monoclinic ZrO2 (space group P21/c), Al on Zr's site next to C on O's site, charge +2, spin 1/2, on the O site with 3 Zr at a mean 2.09 Å, about C1 symmetry, nucleus: Zr with 6 O at 2.02 to 2.29 Å and 1 C at 2.63 Å, 2.63 Å from the atom with the most spin by HSE06 (remark: the isotropic part lacks core polarization) -> axial hyperfine parameter b of ⁹¹Zr (defined by A∥ = a + 2b) -7.96 MHz